* oxygen interstitial (O_i) in low-density amorphous InGaZnO4, density 5.24 g/cc, site forming a peroxide in charge state 0, one O bonded to Ga (1.93 Å) and In (2.28 Å), the other to Zn (1.96 Å) and In (2.22 Å): HSE06 (relaxed in HSE06) (remark: a learned potential made the glass; not checked against measurements, and a related check on crystals missed; the RPA puts such levels lower in energy; one site in one model) transition level (0/2-) below E_c 0.92 eV